Calculated properties

With RPBE//rev-vdW-DF2, we obtain for the reaction Ru(C2H5)Cp(CO)2* → RuCp(CO)2* + C2H5* on Ru(10-15) precovered with 8.9 O per nm² (1.69 nm² cell) (remark: the layer has a lower arrangement that the search missed; the program warned about an electronic state; the layer rearranges into a higher form than its reference, and a lower one may exist; the search may have missed a lower arrangement of the layer; it binds differently on the clean surface) an energy of the transition state less that on the clean surface, both relative to the gas of 0.97 eV.